Simulation summary

We ran r2SCAN on monoclinic Ca4Rh3 [C2/c, #15] and found that its shear modulus is 21.4 GPa, its Young's modulus is 55.7 GPa, its Poisson ratio is 0.30, its density is 4.55 g/cm³, its hydrostatic bulk modulus is 45.5 GPa and its universal anisotropy index is 0.60.
We ran r2SCAN on hexagonal CaZnOSe [P6_3mc, #186] and found that its electrons per atom (filled shells, Zn 3d) is 9.9, its band centre from the valence band top (filled shells, Zn 3d) is -6.10 eV, its electrons per atom (filled shells, O 2p) is 5.4, its band centre from the valence band top (filled shells, O 2p) is -2.25 eV, its electrons per atom (filled shells, Se 4p) is 5.3 and its band centre from the valence band top (filled shells, Se 4p) is -2.33 eV.
When tetragonal YRu4Si2 [P4_2/mnm, #136] is calculated with r2SCAN (remark: metallic, and in good metals electrons carry most of the heat), the bulk over shear modulus is 3.12, the longitudinal sound speed is 6.03 km/s, the transverse sound speed is 2.85 km/s, the mean sound speed is 3.21 km/s, the Debye temperature is 385 K and the minimum lattice thermal conductivity is 1.1 W/(m K).
We ran r2SCAN on Y8IrZn2 [C2/m] and found that its mean Bader basin volume (Y) is 21.7 Å³, its mean Bader basin volume (Ir) is 45.0 Å³ and its mean Bader basin volume (Zn) is 37.3 Å³.